Crystal	Case	Method	Remark	Arrhenius desorption activation energy of the intact molecule at 250 °C [eV]	Base-10 logarithm of the rate constant for desorption of the intact molecule in s⁻¹ at 150 °C	Base-10 logarithm of the rate constant for desorption of the intact molecule in s⁻¹ at 250 °C	Base-10 logarithm of the rate constant for desorption of the intact molecule in s⁻¹ at 350 °C
amorphous SiO2 with 4.1 OH/nm²	Mo(CO)6 adsorbed on a full inhibitor layer of butanoic acid (bound by nPrCOOH + OH* → C4H7O2* + H2O; 3.4 per nm²), surface cell area 1.45 nm²	transition-state theory on optB88-vdW//r²SCAN+rVV10	not checked against measurements; one patch of a glass that a learned potential made; the slab has a lower form; with estimated vibrations	0.63	8.9	10.4	11.3